Formula & Symmetry & System & Method & Formation energy [eV per atom] \\
\hline
Bi2CuCoO6 & P-1 & - & r2SCAN+U+rVV10 & -1.11 \\
CoBi3 & P2/c & ISPIN = 1 & r2SCAN+rVV10 & 0.26 \\
CaMg3Zn2Bi4 & C2/m & - & r2SCAN+rVV10 & -0.33 \\
LaRhB & P213 & - & r2SCAN meta-GGA & -0.55 \\
AlWO2Cl4 & Cmcm & - & r2SCAN+U+rVV10 & -1.69 \\
Ba2InCrN4 & P-1 & - & r2SCAN meta-GGA & -0.69 \\
AuGe2O3(BO3) & P31m & - & r2SCAN meta-GGA & -1.38 \\
Zr3B2P8O24F10 & P-1 & - & r2SCAN+rVV10 & -2.85 \\
FeRuO4 & P2/c & - & r2SCAN+U & -1.40 \\
Re4FeAlB2 & P-6m2 & - & r2SCAN meta-GGA & -0.07 \\
Fe2AgGe & P-3 & - & r2SCAN meta-GGA & 0.01 \\
Ba2Ag4O3 & P63/mmc & - & r2SCAN meta-GGA & -1.16 \\